LDA gives ordered Mg0.2Cd0.8Se in R3m, #160 (+2.4% biaxial strain in the (0001) plane, other dimensions held) an energy relative to the unstrained cell of 11.65 meV/atom and a mean in-plane stress, positive in tension of 2.716 GPa.
r²SCAN gives ordered In0.5Ga0.25Al0.25As0.75P0.25 in Cm, #8 (-1% biaxial strain in the (001) plane) an energy relative to the unstrained cell of 1.905 meV/atom and a mean in-plane stress, positive in tension of -1.241 GPa.
PBEsol predicts that PbSnSe2 in P4/mmm, #123 (-0.8% biaxial strain in the (001) plane) has an energy relative to the unstrained cell of 1.744 meV/atom and a mean in-plane stress, positive in tension of -1.262 GPa.
PBEsol predicts that LaScIn2O6 in R-3, #148 (+1.6% uniaxial strain along [11-20], other dimensions held) has an energy relative to the unstrained cell of 2.693 meV/atom and a uniaxial stress, positive in tension of 3.574 GPa.
PBEsol gives ZrO2 (zirconium dioxide) in P4_2/nmc, #137 (+1% uniaxial strain along [001]) an energy relative to the unstrained cell of 0.977 meV/atom and a uniaxial stress, positive in tension of 2.780 GPa.
PBEsol predicts that InAl2NP2 in I-4m2 (+1.5% shear strain between [100] and [001]) has an energy relative to the unstrained cell of 0.634 meV/atom and a shear stress of 0.765 GPa.
PET-MAD-S 1.6 (machine-learned potential) gives 3C-SiC in F-43m (+1% biaxial strain in the (110) plane) an energy relative to the unstrained cell of 3.499 meV/atom and a mean in-plane stress, positive in tension of 5.192 GPa.
PBEsol gives tetragonal strontium carbide in I4/mmm, #139 (+1% biaxial strain in the (100) plane) an energy relative to the unstrained cell of 1.558 meV/atom and a mean in-plane stress, positive in tension of 1.371 GPa.
r2SCAN+D3(BJ) gives AgZnPO4 (silver zinc phosphate) in I-4, #82 (+0.8% biaxial strain in the (001) plane) an energy relative to the unstrained cell of 0.260 meV/atom and a mean in-plane stress, positive in tension of 0.379 GPa.
GFN1-xTB (tight binding) predicts that Zr3S2Se4 in R3, #146 (-2% uniaxial strain along [0001]) (remark: doubtful: it relaxed to a cell whose proportions differ from the given one's by over 8%) has an energy relative to the unstrained cell of 1.418 meV/atom and a uniaxial stress, positive in tension of -0.955 GPa.
MACE-MPA-0 (machine-learned potential) predicts that SrZn2GaSi in I4mm, #107 (+0.8% uniaxial strain along [100]) has an energy relative to the unstrained cell of 0.341 meV/atom and a uniaxial stress, positive in tension of 0.682 GPa.
r2SCAN+rVV10 predicts that ordered Cd0.4Zn0.6S0.2Se0.8 in R3m, #160 (-1.5% biaxial strain in the (11-20) plane) has an energy relative to the unstrained cell of 3.567 meV/atom and a mean in-plane stress, positive in tension of -1.580 GPa.
PBEsol gives MgO (magnesium oxide) in Fm-3m, #225 (+1.2% biaxial strain in the (110) plane) an energy relative to the unstrained cell of 2.689 meV/atom and a mean in-plane stress, positive in tension of 4.356 GPa.
PET-MAD-S 1.6 (machine-learned potential) predicts that Mg2AsP7 in P1 (+2% biaxial strain in the (001) plane, other dimensions held) has an energy relative to the unstrained cell of 6.301 meV/atom and a mean in-plane stress, positive in tension of 2.409 GPa.
r²SCAN gives Rb2NaInF6 in I4/m (+3.6% biaxial strain in the (110) plane) (remark: doubtful) an energy relative to the unstrained cell of 10.89 meV/atom and a mean in-plane stress, positive in tension of 2.682 GPa.
PBEsol predicts that Mg2Pd3Sb in P-3m1, #164 (+2.4% biaxial strain in the (0001) plane) (remark: doubtful) has an energy relative to the unstrained cell of 12.52 meV/atom.
rev-vdW-DF2 gives TiGeO4 in I-4m2, #119 (+2.4% biaxial strain in the (001) plane) an energy relative to the unstrained cell of 10.17 meV/atom and a mean in-plane stress, positive in tension of 5.858 GPa.
r²SCAN predicts that ordered InAs0.8Sb0.2 in I-4, #82 (+2.4% shear strain between [001] and [110]) has an energy relative to the unstrained cell of 1.859 meV/atom and a shear stress of 0.843 GPa.
PBEsol predicts that In2Al5P3As4 in R3m, #160 (-3% uniaxial strain along [0001]) has an energy relative to the unstrained cell of 8.032 meV/atom and a uniaxial stress, positive in tension of -3.658 GPa.
CHGNet 0.3.0 (machine-learned potential) gives B20 ruthenium monosilicide (+3% uniaxial strain along [001]) an energy relative to the unstrained cell of -8.479 meV/atom and a uniaxial stress, positive in tension of 0.112 GPa.
PET-OMAD-S (machine-learned potential) gives ordered Mg0.4Cd0.6S in R3m, #160 (+1.5% biaxial strain in the (0001) plane) an energy relative to the unstrained cell of 3.239 meV/atom and a mean in-plane stress, positive in tension of 1.411 GPa.
PBEsol predicts that InAl2N3 in Imm2, #44 (+1% biaxial strain in the (010) plane, other dimensions held) has an energy relative to the unstrained cell of 2.852 meV/atom and a mean in-plane stress, positive in tension of 4.079 GPa.
PET-OMat-S (machine-learned potential) predicts that NaAgLiSb in P6_3mc, #186 (+0.5% biaxial strain in the (0001) plane) has an energy relative to the unstrained cell of 0.271 meV/atom and a mean in-plane stress, positive in tension of 0.381 GPa.
PBEsol gives c-boron nitride (+1.5% shear strain between [110] and [001]) an energy relative to the unstrained cell of 1.875 meV/atom and a shear stress of 6.834 GPa.
PBEsol gives CaZrGeO5 in C2/c (-0.8% biaxial strain in the (001) plane) an energy relative to the unstrained cell of 1.080 meV/atom and a mean in-plane stress, positive in tension of -1.646 GPa.
r2SCAN+D3(BJ)-ATM predicts that TiPt2S3Se3 in Cm (-0.75% biaxial strain in the (001) plane) has an energy relative to the unstrained cell of 1.234 meV/atom and a mean in-plane stress, positive in tension of -1.281 GPa.
LDA predicts that MgBeGe2P4 in I-4, #82 (-3.6% biaxial strain in the (001) plane, other dimensions held) has an energy relative to the unstrained cell of 30.42 meV/atom and a mean in-plane stress, positive in tension of -7.597 GPa.
r²SCAN predicts that BaYF5 in P4/mmm, #123 (-1.5% biaxial strain in the (001) plane) has an energy relative to the unstrained cell of 4.172 meV/atom and a mean in-plane stress, positive in tension of -3.244 GPa.
PET-OMat-S (machine-learned potential) gives orthorhombic OsB2 in Pmmn (+1% biaxial strain in the (001) plane) an energy relative to the unstrained cell of 3.440 meV/atom and a mean in-plane stress, positive in tension of 5.809 GPa.
Stillinger-Weber (force field) predicts that 15R-zinc sulphide (+2.4% uniaxial strain along [11-20]) has an energy relative to the unstrained cell of 2.104 meV/atom and a uniaxial stress, positive in tension of 1.540 GPa.
PBEsol gives Ga3AlBP5 in R3m, #160 (-0.75% uniaxial strain along [11-20]) an energy relative to the unstrained cell of 0.455 meV/atom and a uniaxial stress, positive in tension of -1.057 GPa.
PET-OMAD-S (machine-learned potential) predicts that InAl2BN4 in P-42m, #111 (+3.6% uniaxial strain along [001]) has an energy relative to the unstrained cell of 8.734 meV/atom and a uniaxial stress, positive in tension of 8.177 GPa.